Within r2SCAN, orthorhombic Au4Zn (space group Imma) is found to have a computed band gap of 0.00 eV.
CH3BF2 (space group P21/m) was studied in HSE06, where its computed band gap equals 9.05 eV.
Within HSE06, orthorhombic mercury sulfide (space group Cmcm) is found to have a computed band gap of 2.61 eV. When HgS (P3121) is measured, the band gap is 2.1 eV (red form).
Within DD-r2SCANH with spin-orbit coupling, Sr2CaBr6 (space group P21/c) is found to have a computed band gap of 7.08 eV.
monoclinic Cs2BiInI6 (space group C2/m) was studied in HSE06, where its computed band gap equals 1.03 eV.
Within HSE06, wurtzite-derived zinc silicon nitride is found to have a computed band gap of 4.82 eV.
Within r2SCAN, tetragonal Mn6Ru2Au (space group I4/mmm) is found to have a computed band gap of 0.00 eV.
tetragonal TlSnSbO6 (space group P-42_1m) was studied in r2SCAN+rVV10, where its computed band gap equals 0.59 eV.